BaCoNiAs2 in I-4m2, (100) surface, 5.9 Å film by DFT-PBEsol → work function 3.22 eV
monoclinic gallium(III) oxide(001) surface, thickness t = 22.6 Å by r2SCAN+D3(BJ) → ionization potential 7.06 eV
SnGeCr2Te6, sheet by DFT-PBEsol → largest spin moment on one atom 2.909 μB
SnPt2SSe5 in Cm, monoclinic, nanosheet, 1L by PBE+D3(BJ) (remark: doubtful) → electron affinity 4.49 eV
GaAl3O6 (gallium aluminum oxide) in R-3, rhombohedral, (11-20) slab, thickness t = 4.8 Å by PET-MAD-S 1.6 (machine-learned potential) → surface energy 1.42 J/m2
Si3H, nanosheet by DFT-HSE06 → calculated band gap 1.79 eV
palladium (Pd) in Fm-3m, cubic, (001) slab, thickness t = 17.7 Å by DFT-PBE → mean distance to the nearest neighbour 2.777 Å, distance between the film's outermost nuclei 15.70 Å, shortest distance between two atoms 2.767 Å
willemite-II silicon nitride in I-43d, cubic by B3LYP → calculated band gap 6.09 eV [lab value: Si3N4 (amorphous): band gap = 5.0 eV (stoichiometric)]
intermetallic Be3Cu(001) surface in C2/m, monoclinic, thickness t = 12.8 Å by DFT (LDA) → surface energy 2.44 J/m2
In4NPAs2 in P1, triclinic, O on the N site (O_N), 1-in-4 replacement by MACE-MPA-0 (machine-learned potential) → substitution energy -2.95 eV
B4 zinc(II) oxide(10-10) surface, thickness t = 11.4 Å by DFT-PBE → calculated band gap 0.90 eV [lab value: bulk ZnO (P63mc): band gap = 3.2 eV (300 K)]
intermetallic IrCuAl2, film with its surfaces parallel to the (110) planes, approximately 8 Å thick by DFT-PBEsol → lattice constant a 4.194 Å, lattice constant b 5.979 Å, mean distance to the nearest neighbour 2.528 Å, height between the outermost atoms 6.594 Å